Within r²SCAN+U, PbCuOsO$_{5}$ (C2/c, no. 15) is found to have a 5d-projected electron count per Os site in the occupied bands of 5.0, an occupied Os 5d band centre relative to E$_{F}$ of -5.62 eV, a 2p-projected electron count per O site in the occupied bands of 4.9 and an occupied O 2p band centre relative to E$_{F}$ of -4.36 eV.
Within r²SCAN+rVV10, Ac$_{2}$Ni$_{2}$Br (R$\bar{3}$m, no. 166) is found to have a 4p-projected electron count per Br site in the occupied bands of 5.3 and an occupied Br 4p band centre relative to E$_{F}$ of -5.80 eV.
NiRh$_{3}$Pt$_{12}$ (P4/mmm, no. 123) was studied in r²SCAN, where its 3d-projected electron count per Ni site in the occupied bands equals 8.7, its occupied Ni 3d band centre relative to E$_{F}$ equals -2.06 eV, its 4d-projected electron count per Rh site in the occupied bands equals 8.2, its occupied Rh 4d band centre relative to E$_{F}$ equals -2.66 eV, its 5d-projected electron count per Pt site in the occupied bands equals 8.9 and its occupied Pt 5d band centre relative to E$_{F}$ equals -3.63 eV.
La2CdO2S2 (P42/nmc) was studied in r²SCAN, where its 2p-projected electron count per O site in the occupied bands equals 4.7, its occupied O 2p band center relative to the valence band maximum equals -2.28 eV, its 3p-projected electron count per S site in the occupied bands equals 5.0 and its occupied S 3p band center relative to the valence band maximum equals -1.51 eV.
Within r²SCAN+rVV10, Sr$_{2}$InPbP (P2$_{1}$/m, no. 11) is found to have a 5s-projected electron count per In site in the occupied bands of 1.2, an occupied In 5s band centre relative to E$_{F}$ of -6.26 eV, a 5p-projected electron count per In site in the occupied bands of 2.1, a 6s-projected electron count per Pb site in the occupied bands of 1.6, an occupied Pb 6s band centre relative to E$_{F}$ of -8.67 eV and a 6p-projected electron count per Pb site in the occupied bands of 3.4.
Within r²SCAN, Hf$_{4}$Ta$_{2}$Ga$_{3}$C$_{3}$ (C2/c, no. 15) is found to have a 4p-projected electron count per Ga site in the occupied bands of 2.2, an occupied Ga 4p band centre relative to E$_{F}$ of -2.74 eV, a 2p-projected electron count per C site in the occupied bands of 3.3 and an occupied C 2p band centre relative to E$_{F}$ of -4.15 eV.
Within r²SCAN, Sc$_{5}$SeS$_{4}$ (Immm, no. 71) is found to have a 3d-projected electron count per Sc site in the occupied bands of 2.0, an occupied Sc 3d band centre relative to E$_{F}$ of -3.57 eV, a 4p-projected electron count per Se site in the occupied bands of 4.7, an occupied Se 4p band centre relative to E$_{F}$ of -5.34 eV, a 3p-projected electron count per S site in the occupied bands of 4.8 and an occupied S 3p band centre relative to E$_{F}$ of -5.69 eV.
LaHg$_{2}$Cd (Fm$\bar{3}$m, no. 225) was studied in r²SCAN, where its 5d-projected electron count per La site in the occupied bands equals 3.0, its occupied La 5d band centre relative to E$_{F}$ equals -2.38 eV, its 4f-projected electron count per La site in the occupied bands equals 0.2, its occupied La 4f band centre relative to E$_{F}$ equals -1.60 eV, its 5d-projected electron count per Hg site in the occupied bands equals 9.9 and its occupied Hg 5d band centre relative to E$_{F}$ equals -7.76 eV.
Ag3IrCl2F6 (C2/m) was studied in r²SCAN, where its 2p-projected electron count per F site in the occupied bands equals 5.5 and its occupied F 2p band centre relative to E$_{F}$ equals -4.94 eV.
Within r²SCAN, CaIrGe$_{2}$Si (I4mm, no. 107) is found to have a 3p-projected electron count per Si site in the occupied bands of 2.9 and an occupied Si 3p band centre relative to E$_{F}$ of -3.59 eV.
ScCoNiAl (F$\bar{4}$3m, no. 216) was studied in r²SCAN, where its 3d-projected electron count per Sc site in the occupied bands equals 2.1, its occupied Sc 3d band centre relative to E$_{F}$ equals -2.33 eV, its 3d-projected electron count per Co site in the occupied bands equals 7.9, its occupied Co 3d band centre relative to E$_{F}$ equals -2.02 eV, its 3d-projected electron count per Ni site in the occupied bands equals 8.8 and its occupied Ni 3d band centre relative to E$_{F}$ equals -2.20 eV.
Within r²SCAN, ScIr$_{2}$SiB (I4mm, no. 107) is found to have a 2p-projected electron count per B site in the occupied bands of 2.7 and an occupied B 2p band centre relative to E$_{F}$ of -4.63 eV.
LaCoAs$_{2}$ (P4/nmm, no. 129) was studied in r²SCAN, where its 5d-projected electron count per La site in the occupied bands equals 2.2, its 4f-projected electron count per La site in the occupied bands equals 0.2, its occupied La 4f band centre relative to E$_{F}$ equals -1.88 eV, its 3d-projected electron count per Co site in the occupied bands equals 7.9, its occupied Co 3d band centre relative to E$_{F}$ equals -2.03 eV and its 4s-projected electron count per As site in the occupied bands equals 1.6.
Within r²SCAN+rVV10, CsPbTaO$_{4}$ (P2$_{1}$/m, no. 11) is found to have a 5p-projected electron count per Cs site in the occupied bands of 5.9, an occupied Cs 5p band center relative to the valence band maximum of -6.28 eV, a 6s-projected electron count per Pb site in the occupied bands of 1.7, an occupied Pb 6s band center relative to the valence band maximum of -5.28 eV, a 6p-projected electron count per Pb site in the occupied bands of 1.1 and an occupied Pb 6p band center relative to the valence band maximum of -2.50 eV.
Within r²SCAN+rVV10, Y$_{6}$AgTe$_{5}$ (C2/m, no. 12) is found to have a 4d-projected electron count per Ag site in the occupied bands of 9.6, an occupied Ag 4d band centre relative to E$_{F}$ of -5.46 eV, a 4d-projected electron count per Y site in the occupied bands of 2.2, an occupied Y 4d band centre relative to E$_{F}$ of -2.84 eV, a 5s-projected electron count per Te site in the occupied bands of 1.6 and an occupied Te 5s band centre relative to E$_{F}$ of -12.68 eV.
apatite-type Ba$_{5}$Mn$_{3}$O$_{12}$F was studied in r²SCAN+U, where its 5p-projected electron count per Ba site in the occupied bands equals 5.9, its occupied Ba 5p band center relative to the valence band maximum equals -11.06 eV, its 3d-projected electron count per Mn site in the occupied bands equals 4.8, its occupied Mn 3d band center relative to the valence band maximum equals -4.29 eV, its 2p-projected electron count per O site in the occupied bands equals 5.0 and its occupied O 2p band center relative to the valence band maximum equals -2.86 eV.